Calculated properties

[LAK on r2SCAN geometries] amorphous indium gallium zinc oxide with an atomic ratio of In:Ga:Zn = 3:2:1, In atom (bonded to 5 O; to 6 O without the defect; 3.05 Å from the defect) at an O vacancy holding two H (charge 0; as two H on metals; the missing O was bonded to 2 In, 1 Ga and 1 Zn; nearest metals Zn at 1.7 Å, Ga at 2.0 Å, In at 2.8 Å, In at 2.8 Å and In at 3.2 Å) (remark: such values missed their lab check, which had only other elements; a learned potential made the glass; includes a lasting rearrangement of the glass): quadrupole coupling C_Q of ¹¹⁵In = 311 MHz
[HSE06 on r2SCAN geometries] indium zinc oxide (amorphous, 2 In per 1 Zn), In atom (bonded to 6 O; 2.82 Å from the defect) at interstitial H (charge -1; as a hydroxyl; nearest metals Zn at 2.1 Å, Zn at 2.4 Å, In at 2.7 Å, In at 2.8 Å and In at 2.9 Å) (remark: such values missed their lab check, which had only other elements; a learned potential made the glass; it may ionize in a larger cell; metals trap two of the electrons, and in HSE06 such forms are almost never as stable as charge +1; the sign means little, as η is near 1): quadrupole coupling C_Q of ¹¹⁵In = -199 MHz
[HSE06 on r2SCAN geometries] amorphous indium gallium zinc oxide with an atomic ratio of In:Ga:Zn = 10:1:1, In atom (bonded to 4 O; 3.79 Å from the defect) at interstitial H (charge +1; as a hydroxyl; nearest metals In at 2.4 Å, In at 2.6 Å, In at 2.7 Å, In at 2.8 Å and In at 3.1 Å) (remark: such values missed their lab check, which had only other elements; a learned potential made the glass): quadrupole coupling C_Q of ¹¹⁵In = -229 MHz
[DFT (r2SCAN)] amorphous In-Ga oxide (In:Ga = 2:1), In atom (bonded to 6 O; to 5 O without the defect; 3.92 Å from the defect) at an O vacancy (charge +2; the missing O was bonded to 2 In and 1 Ga; nearest metals Ga at 2.0 Å, In at 2.3 Å, In at 2.5 Å, Ga at 2.7 Å and In at 3.0 Å) (remark: such values missed their lab check, which had only other elements; a learned potential made the glass): quadrupole coupling C_Q of ¹¹⁵In = -177 MHz, field-gradient asymmetry η = 0.71
[HSE06 on r2SCAN geometries] non-crystalline In2O3, In atom (bonded to 5 O; to 6 O without the defect; 2.83 Å from the defect) at interstitial H (charge +1; as a hydroxyl; nearest metals In at 2.5 Å, In at 2.6 Å, In at 2.7 Å, In at 2.8 Å and In at 3.0 Å) (remark: such values missed their lab check, which had only other elements; a learned potential made the glass): quadrupole coupling C_Q of ¹¹⁵In = -385 MHz
[HSE06 on r2SCAN geometries] amorphous In-Ga-Zn oxide (In:Ga:Zn = 2:3:1), In atom (bonded to 5 O; 3.10 Å from the defect) at interstitial H (charge +1; as a hydroxyl; nearest metals Ga at 2.5 Å, In at 2.6 Å, In at 2.8 Å, In at 2.8 Å and In at 3.1 Å) (remark: such values missed their lab check, which had only other elements; a learned potential made the glass): quadrupole coupling C_Q of ¹¹⁵In = -206 MHz
[LAK on r2SCAN geometries] amorphous indium gallium zinc oxide with an atomic ratio of In:Ga:Zn = 3:1:1, In atom (bonded to 5 O; 2.91 Å from the defect) at interstitial H (charge -1; as a hydroxyl; nearest metals Zn at 2.4 Å, In at 2.6 Å, Ga at 2.6 Å, In at 2.7 Å and In at 2.9 Å) (remark: such values missed their lab check, which had only other elements; a learned potential made the glass; metals trap two of the electrons, and in HSE06 such forms are almost never as stable as charge +1; includes a lasting rearrangement of the glass): quadrupole coupling C_Q of ¹¹⁵In = 342 MHz
[DFT (r2SCAN)] amorphous In-Ga oxide (In:Ga = 1:5), In atom (bonded to 6 O; 2.65 Å from the defect) at interstitial H (charge -1; as a hydroxyl; nearest metals Ga at 2.2 Å, Ga at 2.3 Å, In at 2.7 Å, Ga at 3.3 Å and Ga at 3.6 Å) (remark: such values missed their lab check, which had only other elements; a learned potential made the glass; the structure isn't a minimum in HSE06; it may ionize in a larger cell; metals trap two of the electrons, and in HSE06 such forms are almost never as stable as charge +1): quadrupole coupling C_Q of ¹¹⁵In = 271 MHz, field-gradient asymmetry η = 0.52